Compound	Space group	Case	Functional	Remark	ΔHf [eV/atom]	experimental value
CdAs2	I4122, #98	-	DFT-PBEsol	-	0.0	formation enthalpy -0.0607 eV/atom (298 K)
LiBSe2	I-42d, #122	-	MS-PBEl	doubtful: it includes the strain energy of another functional's geometry	-0.6	-
IrFe2Co2Ni	P2	1 + 1 superlattice	DFT (r2SCAN)	doubtful: it includes the strain energy of another functional's geometry	0.0	-
AlAs	P42/mnm	-	PET-OMAD-S (machine-learned potential)	-	-0.4	AlAs (F-43m): formation enthalpy -116.3 kJ/mol, or -0.6027 eV/atom (298.15 K)
Sb3TeS	P2/m, #10	superlattice with 1/1 periodicity	SCAN+rVV10	doubtful: it includes the strain energy of another functional's geometry	0.0	-
W4B3C3	Amm2, #38	superlattice with 1/1 periodicity	hybrid DFT (HSE06)	-	0.4	-
Ag2SiTeSe2	Cmc21, #36	-	LAK	doubtful: it includes the strain energy of another functional's geometry	-0.3	-
Hf2Pd2Ni2ZnGa	P-4m2	2 + 2 superlattice	MACE-MPA-0 (machine-learned potential)	-	-0.6	-